formula  system  functional  remark  Bader charge of Ru (ground state) [e]  Bader charge of Ru (with the core hole, counting its charge) [e]
bare Ru(0001) surface  surface Ru atom (bonded to H and 9 Ru; level with the adsorbate-free surface's top heavy atom) beside intact adsorbed SiH2(NEt2)2, coverage 0.63 per nm²  r2SCAN on r2SCAN+rVV10 geometries  at best metastable, as a reacted form is lower  -0.04  -0.31